Calculated properties

Formula  Symmetry  Theory  Result
Ca6MgAg5  P2/m  DFT (r2SCAN)  Ca 3d projected DOS at the Fermi level (states/eV per Ca atom) 0.92; Ag 4d projected DOS at the Fermi level (states/eV per Ag atom) 0.033
Zr3Fe2Ga4  C2/m  DFT (r2SCAN)  Zr 4d projected DOS at the Fermi level (states/eV per Zr atom) 0.65; Fe 3d projected DOS at the Fermi level (states/eV per Fe atom) 0.66; Ga 4s projected DOS at the Fermi level (states/eV per Ga atom) 0.010; Ga 4p projected DOS at the Fermi level (states/eV per Ga atom) 0.16